When Y2CoIr (space group Fm-3m, cubic) is calculated with r2SCAN, the states at Fermi level with spin-orbit coupling is 0.35 per eV per atom and the cohesive energy with spin-orbit coupling is 5.33 eV/atom.
We ran r2SCAN+rVV10 on Sr2InGeTe5 (space group Cmc21) and found that its states at Fermi level with spin-orbit coupling is 0.28 per eV per atom.